DFT results

[the filling of voids (a learned potential's choice of filling)] MgCo (space group Fd-3m): N atoms taken up per formula unit = 0.33